Calculated properties

the reaction Co(Me-amd)2* → Co(CH3NC(CH2)NCH3)(Me-amd)* + H* on Si-terminated CoSi2(111) precovered with 8.1 Cl per nm², 1.49 nm² cell, Me-amd: N,N'-dimethylacetamidinate
functional: harmonic transition-state theory on rev-vdW-DF2
remark: this method missed its lab check on clean surfaces' barriers; the surface itself rearranges; includes a transfer of charge that depends on the cell, and is probably overstated; may be too fast, as any rise to the separated fragments isn't counted
log10 of the rate constant of the forward reaction in s⁻¹ at 200 °C: -14.0
log10 of the rate constant of the forward reaction in s⁻¹ at 300 °C: -9.6
log10 of the rate constant of the forward reaction in s⁻¹ at 400 °C: -6.5

am-Ta₂O₅ with a surface OH concentration of 4.7 per nm², surface O atom (bonded to H and Ta, and to Ti of the adsorbate; 1.1 Å below the adsorbate-free surface's top heavy atom) beside the adsorbed product of the step O-Ti(NMe2)3* + H2O → O-Ti(NMe2)2(OH)* + HNMe2 (earlier: Ti(NMe2)4 binds at O-H and loses NMe2 as HNMe2), adsorption density 0.79 nm⁻²
functional: r²SCAN+rVV10
remark: one small patch, and a learned potential made the glass; the surface is metastable, as it has a lower form; the product may have lower forms
r(O-H): 0.97 angstrom
r(O-Ta): 2.08 angstrom
distance from surface O to the bonded Ti atom of the adsorbate: 2.08 angstrom